Calculated properties

According to r²SCAN+rVV10//rev-vdW-DF2, Al(C₂H₅)₃* → Al(C₂H₅)₂* + C₂H₅* on Br-precovered, Al-terminated Al₃Ti(110) (7.1 Br/nm²) (supercell area of 1.4 nm²) (remark: the same calculation in rev-vdW-DF2 missed its lab check on clean surfaces' barriers; the layer has a lower arrangement that the search missed; the surface itself rearranges; the search may have missed a lower arrangement of the layer; may include a further rebuilding of the surface; only an estimate, as no saddle converged) has an ETS − E(gas-phase reactant) of 0.59 eV.
At the DD-RSH-CAM level, the molybdenum interstitial in Bi₃SbTe₆ (R-3m, #166) (chemically ordered alloy) shows a dNN(Mo–Te) at q = +3 of 2.83 Å, a dNN(Mo–Te) at q = +2 of 2.84 Å and a dNN(Mo–Sb) at q = 0 of 2.76 Å.
According to rev-vdW-DF2, the decomposition of HCOOH* to HCOO* + H* over Rh(111) in the presence of coadsorbed cyclopentadienyl (Cp) at 1.3 nm⁻² (supercell area of 1.57 nm²) (remark: not checked against measurements) has an energy change of the surface reaction, each species adsorbed on its own of -0.80 eV.
At the rev-vdW-DF2//r²SCAN+rVV10 level, the reaction HCl(g) → Cl(surface) + 1/2 H2(g) on Cl-covered CoSi₂(111), Si-Co-Si trilayer terminated (12.8 Cl per nm², starting from the bare surface) (1.10 nm² supercell) (remark: not checked against measurements; a rebuilt layer, which a real surface needn't reach) shows an avg. reaction energy, zero to current coverage of -0.84 eV.
According to r²SCAN+rVV10, an isolated slab with 6 metal-atom layers built from bulk ferroelectric Pca21 Hf₀.₅Zr₀.₅O₂ in the (111) orientation (polar axis c, Hf and Zr in alternate planes, with 1 × (OH⁻ added on the positive face and H⁺ added on the negative face), doped with 1 Ti for Hf per 45 Å² cell, dopants in the outermost cation layer at the polarization's positive face) (remark: not checked against measurements; sensitive to the arrangement of H; the k-mesh can miss a band edge) has an ionization energy I at the face with positive polarization charge of 6.70 eV, an IE of the P⁻ face of 5.97 eV, an electron affinity (EA) on the face with positive polarisation charge of 3.28 eV, a depth of the conduction band minimum below the vacuum level of the negative polar face of 2.55 eV and a calculated bandgap energy (counting any surface states) of 3.4 eV.
At the RPBE-D3(0) on r²SCAN+rVV10 geometries level, one H₂S molecule on a suspended 1H-MoS₂ monolayer with a MoS₆ vacancy (one Mo plus its six S neighbours) (remark: r2SCAN+rVV10 missed its lab check on the few such cases measured; the empty opening is metastable; one such state, which may not be the lowest) shows a dissociative chemisorption energy relative to the free gas molecule of -3.31 eV.
At the rev-vdW-DF2 level, an ordered monolayer of the carboxylic acid C9H18O2 (R-COOH → RCOO* + ½ H2, R = octyl) on bare Cu(110) (3.72 molecules per nm², 1 per cell) (remark: not checked against measurements) shows a work function Φ of the uncoated substrate of 4.73 eV.
At the harmonic transition-state theory on optB88-vdW//rev-vdW-DF2 level, the reaction AlCpCl2* → AlCpCl* + Cl* on Al/Cu-terminated η2-CuAl(001) (axes b < c < a) (remark: the same calculation in rev-vdW-DF2 missed its lab check on barriers) shows a log10(kf/s⁻¹) at 200 °C of 9.7, a log10(kf/s⁻¹) at 300 °C of 10.5, a log10(kf/s⁻¹) at 400 °C of 10.9, a log10 of the backward rate constant in site⁻¹ s⁻¹ at 300 °C and unit coverages of 13.0 and a log₁₀ of the surface reaction probability per collision from the gas phase at 300 °C of 0.0.